DFT results

Within HSE06, Ca3Mg6Sb2PAs3 (space group No. 157) is found to have a ρ of 3.430 g/cm^3, a ⟨d_NN⟩ of 2.740 Å, a unit-cell parameter a of 7.684 Å, a unit-cell parameter c of 7.245 Å, a mean P–neighbor distance (4 nearest neighbors) of 2.596 Å and a mean Sb–neighbor distance (4 nearest neighbors) of 2.821 Å.

CsRb3Sr4Sb4 (space group No. 107) was studied in HSE06, where its ρ equals 3.632 g/cm^3, its ⟨d_NN⟩ equals 3.451 Å, its unit-cell parameter a equals 8.045 Å, its unit-cell parameter c equals 17.34 Å, its avg. NN distance (Rb) equals 3.704 Å and its avg. NN distance (Cs) equals 3.757 Å.